First-principles data

| crystal | symmetry | theory | remark | result |
|---|---|---|---|---|
| InGaAl2Se6 | P1 | PBEsol | - | shear modulus (Hill average) 18.50 GPa; Young's modulus (Hill average) 46.02 GPa; highest zone-centre vibration of the computed cell 402.0 cm⁻¹; energy of mixing from GaAlSe3 and InAlSe3 in the Cc structure 2.001 meV/atom; Poisson's ratio (Hill average) 0.244; longitudinal speed of sound in a polycrystal 3.435 km/s |
| cubic ordered GeTe$_{0.75}$S$_{0.25}$ | Pm$\bar{3}$m | PBEsol | - | shear modulus (Hill average) 45.90 GPa; Young's modulus (Hill average) 109.6 GPa; highest zone-centre vibration of the computed cell 117.1 cm⁻¹; Poisson's ratio (Hill average) 0.194; longitudinal speed of sound in a polycrystal 4.463 km/s; transverse speed of sound in a polycrystal 2.749 km/s |
| Li4Al3GaO8 | C2 | MACE-MPA-0 (machine-learned potential) | - | shear modulus (Hill average) 51.23 GPa; Young's modulus (Hill average) 129.2 GPa; highest zone-centre vibration of the computed cell 801.6 cm⁻¹; energy of mixing from LiAlO2 and LiGaO2 in the P41212 structure 1.274 meV/atom; Poisson's ratio (Hill average) 0.261; longitudinal speed of sound in a polycrystal 7.447 km/s |
| monoclinic SnPtS$_4$ | P2/m | PET-OMat-S+D3(BJ) (machine-learned potential) | - | shear modulus (Hill average) 31.26 GPa; Young's modulus (Hill average) 77.01 GPa; Poisson's ratio (Hill average) 0.232 |
| InGa3Al2N6 | P3m1 | LDA | - | shear modulus (Hill average) 99.75 GPa; Young's modulus (Hill average) 254.1 GPa; elastic constant C11 328.9 GPa; elastic constant C12 123.4 GPa |
| monoclinic TaVF | Cm | PET-MAD-S 1.6 (machine-learned potential) | doubtful: it relaxed to a cell whose proportions differ from the given one's by over 8% | shear modulus (Hill average) 72.32 GPa; Young's modulus (Hill average) 187.0 GPa; Poisson's ratio (Hill average) 0.293; longitudinal speed of sound in a polycrystal 4.909 km/s; transverse speed of sound in a polycrystal 2.655 km/s; elastic Debye temperature 370.2 K |
| tetragonal ordered Sc$_{0.8}$In$_{0.2}$N | I4/mmm | PBEsol | - | shear modulus (Hill average) 143.6 GPa; Young's modulus (Hill average) 349.3 GPa; elastic constant C11 416.0 GPa; elastic constant C12 89.68 GPa; elastic constant C13 116.5 GPa; elastic constant C33 366.8 GPa |
| monoclinic SnGeSiN$_4$ | Pm | PET-OMat-S+D3(BJ) (machine-learned potential) | - | shear modulus (Hill average) 56.42 GPa; Young's modulus (Hill average) 147.9 GPa |